NiCrTe4 (C2/m) | r2SCAN+rVV10 | magnetic moment per atom: 0.0 Bohr magnetons per atom
CrRhAsO6 (P-31c) | r2SCAN+U | mean Bader atomic volume of chromium: 7.1 Å^3 | mean Bader atomic volume of rhodium: 11.4 Å^3 | mean Bader atomic volume of arsenic: 5.8 Å^3 | mean Bader atomic volume of oxygen: 10.4 Å^3
Sr2Pt (P-62m) | DFT (r2SCAN) | plasma energy ħω_p: 1.59 eV | RMS Fermi velocity: 4.03 ×10⁵ m/s | product of electrical resistivity ρ and carrier mean free path λ: 82.3 ×10⁻¹⁶ Ω m² | smallest principal plasma frequency: 1.53 eV | plasma frequency along the direction where it is highest: 1.62 eV | figure of merit ρλ along the optimal transport axis: 81.0 ×10⁻¹⁶ Ω m²
Rb2AlH2F3 (Cmmm) | DFT (r2SCAN) | E above hull: 27 meV/atom | atomization energy per atom: 3.77 eV atom⁻¹ | density ρ: 2.96 g/cm³